First-principles data

Q: What does DFT-PBE give for a 3R-CuYO2(11-20) slab (t_film = 7.0 Å)?
A: The ionization potential is 4.15 eV.

Q: What does DFT (LDA) give for a sheet of Pb4SeS3?
A: The ionization potential is 4.71 eV.

Task: estimate the PBEsol+D3 result for an InAlN2(11-20) slab (space group P3m1, trigonal) (t_film = 9.8 Å).
Answer: ionization potential 5.28 eV

Task: estimate the DFT-PBE result for a CSi2(100) slab (space group Imm2, orthorhombic) (t_film = 8.0 Å).
Answer: ionization potential 5.18 eV